{"compound": "CaGd2TlN", "space_group": "Imma", "method": "r2SCAN", "mass density [g/cm³]": 8.19, "formation energy ΔEcp relative to the most competing phases [meV atom⁻¹]": 12, "cohesive energy (E_coh) [eV per atom]": 4.38, "Fermi-level density of states [per eV per atom]": 0.09}
{"compound": "double perovskite Cs2NaVCl6", "method": "PBE", "mass density [g/cm³]": 3.17, "formation energy ΔEcp relative to the most competing phases [meV atom⁻¹]": 7, "cohesive energy (E_coh) [eV per atom]": 3.39}
{"compound": "KCoO2", "space_group": "I-4", "method": "r2SCAN+U", "mass density [g/cm³]": 3.57, "formation energy ΔEcp relative to the most competing phases [meV atom⁻¹]": 29, "experimental value": "KCoO2 (tetragonal, P4/nmm): density = 3.65 g/cm³ (powder, directly measured, not X-ray density)"}
{"compound": "sodium ferrate(IV)", "space_group": "C2/c", "method": "r2SCAN+U", "mass density [g/cm³]": 2.85}
{"compound": "Cs3AuSn4", "space_group": "Pmmn", "method": "r2SCAN", "mass density [g/cm³]": 5.06, "formation energy ΔEcp relative to the most competing phases [meV atom⁻¹]": -60, "cohesive energy (E_coh) [eV per atom]": 2.74}
{"compound": "CsBaBr3", "space_group": "Pnma", "method": "r2SCAN", "mass density [g/cm³]": 4.05, "formation energy ΔEcp relative to the most competing phases [meV atom⁻¹]": 15, "cohesive energy (E_coh) [eV per atom]": 3.68, "experimental value": "CsBaBr3 (phase not stated): density = 3.8 g/cm³ (single crystal, Eu-doped)"}
{"compound": "calcium metaborate", "space_group": "C2", "method": "r2SCAN", "mass density [g/cm³]": 3.30, "formation energy ΔEcp relative to the most competing phases [meV atom⁻¹]": 54, "cohesive energy (E_coh) [eV per atom]": 6.57, "experimental value": "CaB2O4 (calciborite, Pccn): density = 2.88 g/cm³ (directly measured, natural mineral)"}
{"compound": "PbTcO4", "space_group": "I41/a", "method": "r2SCAN", "mass density [g/cm³]": 6.85, "cohesive energy (E_coh) [eV per atom]": 4.89, "Fermi-level density of states [per eV per atom]": 0.111}
{"compound": "Ba2YAlSe5", "space_group": "Cmc21", "method": "r2SCAN+rVV10", "mass density [g/cm³]": 4.98, "cohesive energy (E_coh) [eV per atom]": 4.92}
{"compound": "TmNi4B4", "space_group": "P42/nmc", "method": "PBE", "mass density [g/cm³]": 8.37, "formation energy ΔEcp relative to the most competing phases [meV atom⁻¹]": 30, "Fermi-level density of states [per eV per atom]": 0.67}
{"compound": "Cs3NiO2(O2)2", "space_group": "C2/c", "method": "r2SCAN+U", "mass density [g/cm³]": 3.86, "formation energy ΔEcp relative to the most competing phases [meV atom⁻¹]": 31}
{"compound": "TaMnCo2As2", "space_group": "I-42d", "method": "PBE", "mass density [g/cm³]": 9.22, "cohesive energy (E_coh) [eV per atom]": 4.98, "Fermi-level density of states [per eV per atom]": 0.38}
{"compound": "InOsO4", "space_group": "P21/c", "method": "r2SCAN", "mass density [g/cm³]": 8.64, "formation energy ΔEcp relative to the most competing phases [meV atom⁻¹]": 1, "cohesive energy (E_coh) [eV per atom]": 5.05}
{"compound": "AuGa2Te4", "space_group": "I4/m", "method": "r2SCAN", "mass density [g/cm³]": 6.57, "formation energy ΔEcp relative to the most competing phases [meV atom⁻¹]": 66, "cohesive energy (E_coh) [eV per atom]": 2.85, "Fermi-level density of states [per eV per atom]": 0.47}
{"compound": "Na3CrO4(O2)2", "space_group": "P2", "method": "PBE", "mass density [g/cm³]": 2.08, "formation energy ΔEcp relative to the most competing phases [meV atom⁻¹]": 36, "cohesive energy (E_coh) [eV per atom]": 4.01, "Fermi-level density of states [per eV per atom]": 0.20}
{"compound": "Li4Co3CrO8", "space_group": "R-3m", "method": "r2SCAN+U", "mass density [g/cm³]": 4.90, "formation energy ΔEcp relative to the most competing phases [meV atom⁻¹]": 5}
{"compound": "Mg4Ru7As6", "space_group": "Im-3m", "method": "PBE", "mass density [g/cm³]": 7.79, "cohesive energy (E_coh) [eV per atom]": 4.53, "Fermi-level density of states [per eV per atom]": 0.85}
{"compound": "Li3CoNiGa3", "space_group": "R3m", "system": "no spin", "method": "r2SCAN", "mass density [g/cm³]": 5.84, "cohesive energy (E_coh) [eV per atom]": 3.09, "Fermi-level density of states [per eV per atom]": 0.44}
{"compound": "CsLaFeO3", "space_group": "P63/mmc", "method": "r2SCAN+U", "mass density [g/cm³]": 5.24, "formation energy ΔEcp relative to the most competing phases [meV atom⁻¹]": 58}
{"compound": "GdB9", "space_group": "Pm-3m", "method": "r2SCAN", "mass density [g/cm³]": 4.62, "formation energy ΔEcp relative to the most competing phases [meV atom⁻¹]": 1748, "cohesive energy (E_coh) [eV per atom]": 4.57, "Fermi-level density of states [per eV per atom]": 0.31}
{"compound": "CaFeO(AsO4)", "space_group": "C2/c", "method": "r2SCAN", "mass density [g/cm³]": 4.30, "formation energy ΔEcp relative to the most competing phases [meV atom⁻¹]": 16, "cohesive energy (E_coh) [eV per atom]": 5.05}
{"compound": "PtSbF8", "space_group": "P-1", "method": "r2SCAN", "mass density [g/cm³]": 5.28, "formation energy ΔEcp relative to the most competing phases [meV atom⁻¹]": 56, "cohesive energy (E_coh) [eV per atom]": 3.45}
{"compound": "CsAgBr2", "space_group": "Cmcm", "method": "optB86b-vdW", "mass density [g/cm³]": 5.01, "formation energy ΔEcp relative to the most competing phases [meV atom⁻¹]": -7}
{"compound": "Mn3Al2Si4", "space_group": "C2", "method": "r2SCAN", "mass density [g/cm³]": 5.12, "formation energy ΔEcp relative to the most competing phases [meV atom⁻¹]": 69, "cohesive energy (E_coh) [eV per atom]": 4.17, "Fermi-level density of states [per eV per atom]": 0.13}
{"compound": "K3TeBr", "space_group": "R-3", "method": "r2SCAN", "mass density [g/cm³]": 2.29, "formation energy ΔEcp relative to the most competing phases [meV atom⁻¹]": 104, "cohesive energy (E_coh) [eV per atom]": 2.66}
{"compound": "K4Li2Y3H10", "space_group": "I4/mmm", "method": "PBE", "mass density [g/cm³]": 2.03, "formation energy ΔEcp relative to the most competing phases [meV atom⁻¹]": 44, "cohesive energy (E_coh) [eV per atom]": 2.63, "Fermi-level density of states [per eV per atom]": 0.19}
{"compound": "CrPt2AuZn2", "space_group": "P4mm", "method": "PBE", "mass density [g/cm³]": 14.11, "cohesive energy (E_coh) [eV per atom]": 3.76, "Fermi-level density of states [per eV per atom]": 0.30}
{"compound": "Os2Al3", "space_group": "I4/mmm", "method": "r2SCAN+rVV10", "mass density [g/cm³]": 11.28, "formation energy ΔEcp relative to the most competing phases [meV atom⁻¹]": 16, "cohesive energy (E_coh) [eV per atom]": 6.22, "Fermi-level density of states [per eV per atom]": 0.30}
{"compound": "ZnIr(CN)2", "space_group": "Cmcm", "method": "r2SCAN", "mass density [g/cm³]": 5.39, "cohesive energy (E_coh) [eV per atom]": 5.33, "Fermi-level density of states [per eV per atom]": 0.093}
{"compound": "V3Cr2OsSi2", "space_group": "Pmm2", "method": "r2SCAN", "mass density [g/cm³]": 8.38, "formation energy ΔEcp relative to the most competing phases [meV atom⁻¹]": 8, "cohesive energy (E_coh) [eV per atom]": 5.25, "Fermi-level density of states [per eV per atom]": 0.52}
{"compound": "Li2Cu5S5", "space_group": "P3m1", "method": "PBEsol", "mass density [g/cm³]": 4.47, "Fermi-level density of states [per eV per atom]": 0.67}
{"compound": "NiBe5", "space_group": "F-43m", "method": "PBE", "mass density [g/cm³]": 3.53, "formation energy ΔEcp relative to the most competing phases [meV atom⁻¹]": -19, "cohesive energy (E_coh) [eV per atom]": 4.15, "Fermi-level density of states [per eV per atom]": 0.18}